Simulation summary

| Crystal | Space group | Case | Method | Azimuthally averaged tensile surface stress [N/m] |
|---|---|---|---|---|
| triclinic Ge2O3F2(110) | P-1, No. 2 | outermost layer a half-occupied layer of F, subsurface GeF | r2SCAN | -2.6 |